First-principles data

Formula; Symmetry; Case; Theory; Remark; Result
Hf5N5Sc; P-1, #2; neutral V_Hf (site 3 of 3), vs. pure elements, 33 atoms/cell; MACE-MPA-0 (machine-learned potential); -; formation energy 3.2 eV
Ru3Pt2Ag; Cm; (010) surface, 8.1 Å film; mBEEF; -; WF 4.7 eV
Ag2InZn; I4/mmm, #139; Au_Ag, site fraction 1/16; r2SCAN+D4+SOC; doubtful: it includes the strain energy of another functional's geometry; energy of substitution -0.3 eV
Al3IrLa; -; (100)-cut slab, with a thickness of about 9 Å; rVV10; doubtful; DOS near EF (about ±0.2 eV) 0.639 states/eV per atom